First-principles data

a-InGaZnO4 (cooling rate 270 K/ps), O atom (bonded to 2 In and 1 Ga; 3.50 Å from the defect) at interstitial H (charge -1; as a hydroxyl; nearest metals Zn at 2.5 Å, In at 2.7 Å, Ga at 2.9 Å, In at 3.0 Å and In at 3.0 Å) / LAK on r2SCAN geometries (remark: such values missed their lab check; a learned potential made the glass; it may ionize in a larger cell; metals trap two of the electrons, and in HSE06 such forms are almost never as stable as charge +1) / quadrupole coupling C_Q of ¹⁷O 2.42 MHz